First-principles data

BEEF-vdW run on Rh₅Co₈Ni₃ (P3m1) (remark: doubtful: it includes the strain energy of another functional's geometry) finished: E_form = 0.08 eV per atom
DFT-PBEsol run on TiNbSi4 (F222), (110) surface, 6.2 Å film finished: electronic density of states near the Fermi level (within about 0.2 eV) = 0.645 states/eV per atom
HISS run on Sc₃Ru₂Au (P4/mmm) finished: electronic density of states near the Fermi level (within about 0.2 eV) = 0.373 states/eV per atom
r2SCAN+rVV10 run on La3Fe2N3P2 (I4/mmm) finished: E_form = -1.31 eV per atom
DFT-HSE06 run on W₂Se₃Te (Pmm2), neutral V_W defect (site 4 of 4), 24-atom simulation cell, with respect to the elemental phases (remark: doubtful: it includes the strain energy of another functional's geometry) finished: formation energy E_f = 4.41 eV
DFT-PBEsol run on Au₂Cu (001) surface (I4/mmm), slab thickness = 17.2 Å finished: work function φ = 5.07 eV
r2SCAN+SOC run on Y₂Au₃Al₄Sn (P-4m2), neutral V_Al defect (site 1 of 3), 40-atom simulation cell, with respect to the elemental phases finished: formation energy E_f = 2.40 eV
DFT-r2SCAN run on Cr12FeRu2 (I4/m) (remark: doubtful) finished: net magnetic moment μ = 0.19 μB per atom